Within DFT (r2SCAN), Al9Rh2Sc3 (Immm) is found to have an electronic density of states at the Fermi level N(EF) of 0.24 per eV per atom.